Computed values

C11H9CuIN3O (P-1, triclinic) by r²SCAN+SOC (remark: The undoped crystal's own electrons and holes change the coefficient by 10 μV/K or more up to 10¹⁹ per cm³ at 900 K, and the second set's often at heavier doping and lower temperature too. Those values, of which some even have their sign reversed, hang on the gap, and on giving electrons and holes the same relaxation time. r2SCAN usually makes a gap too narrow. HSE06 gives these bands a gap of 2.62 eV; The holes are so heavy that they may hop rather than move in bands, which the calculation assumes) → intrinsic Seebeck coefficient at 600 K with DOS scattering -1136 μV K⁻¹
ordered BaTe0.5Se0.5 (Pmmn, orthorhombic) by HSE06+SOC → intrinsic Seebeck coefficient at 900 K with DOS scattering -620 μV K⁻¹
MgSr2SbAs (Cmc21, orthorhombic) by HSE06+SOC → intrinsic Seebeck coefficient at 600 K with DOS scattering -719 μV K⁻¹
hexagonal GeSb2Te4 (R-3m, rhombohedral) by HSE06+SOC → intrinsic Seebeck coefficient at 900 K with DOS scattering 27 μV K⁻¹
AsTeSe3 (P21/m, monoclinic) by r²SCAN+SOC (remark: The undoped crystal's own electrons and holes change the coefficient by 10 μV/K or more up to 10²¹ per cm³ at 300 K, up to 10²¹ at 600 K and up to 10²¹ at 900 K, and the second set's often at heavier doping and lower temperature too. Those values hang on the overlap, and on giving electrons and holes the same relaxation time. r2SCAN can close a real gap. HSE06 gives these bands no gap) → intrinsic Seebeck coefficient at 300 K with DOS scattering 3 μV K⁻¹
PtSiSb (Pbca) by r²SCAN+SOC (remark: The undoped crystal's own electrons and holes change the coefficient by 10 μV/K or more up to 10¹⁸ per cm³ at 300 K, up to 10¹⁹ at 600 K and up to 10²⁰ at 900 K, and the second set's often at heavier doping and lower temperature too. Those values hang on the gap, and on giving electrons and holes the same relaxation time. HSE06 gives these bands a gap of 0.40 eV) → intrinsic Seebeck coefficient at 900 K with DOS scattering 4 μV K⁻¹
Lu3BC3 (Cmcm) by r²SCAN+SOC (remark: The undoped crystal's own electrons and holes change the coefficient by 10 μV/K or more up to 10²¹ per cm³ at 300 K, up to 10²¹ at 600 K and up to 10²¹ at 900 K, and the second set's often at heavier doping and lower temperature too. Those values, of which some even have their sign reversed, hang on the overlap, and on giving electrons and holes the same relaxation time. r2SCAN can close a real gap) → intrinsic Seebeck coefficient at 300 K with DOS scattering 1 μV K⁻¹, intrinsic Seebeck coefficient at 600 K with DOS scattering 7 μV K⁻¹
Mo2Sr3N6 (Imm2, orthorhombic) by HSE06+SOC → intrinsic Seebeck coefficient at 900 K with DOS scattering -1035 μV K⁻¹